Compound  Symmetry  System  Theory  Result
Sr6SiGeO2  Pmma  +2.4% biaxial strain in the (001) plane, other dimensions held  rVV10  computed min. direct gap 0.210 eV
RuIrO₄  Cmmm, #65  -1.6% (010) biaxial strain  r2SCAN  near-Fermi-level density of states (DOS, window half-width ≈ 0.2 eV) 0.420 states/eV per atom; energy difference ΔE with respect to the unstrained lattice 13.59 meV per atom; mean in-plane normal stress in the tension-positive convention -12.75 GPa
L12 FeNi3  Pm-3m  -  PET-OMat-S (machine-learned potential)  lowest zone-center optical phonon frequency (negative if imaginary) 202.3 cm^-1
ErGa₃  Pm3̄m, #221  15 GPa  PBEsol  near-Fermi-level density of states (DOS, window half-width ≈ 0.2 eV) 2.178 states/eV per atom; average electron speed at the Fermi level 1.218 10⁵ m/s; spin polarisation of the electronic states near the Fermi level -88.68 %; maximum atom-resolved spin moment 2.513 Bohr magnetons